Computed values

At the SG4 level, Ti3CoRu2Si3 (space group Amm2) shows an atomic volume of 13.5 Å³/atom.

At the PET-OMat-S (machine-learned potential) level, Mo2MnCr2Fe (space group C2/m) shows an atomic volume of 12.6 Å³/atom.

According to EAM (force field), TiMo6 (space group C2/m) has an atomic volume of 15.9 Å³/atom.

According to PET-MAD-S 1.6 (machine-learned potential), TiMo3 (space group Cmmm) has an atomic volume of 15.8 Å³/atom.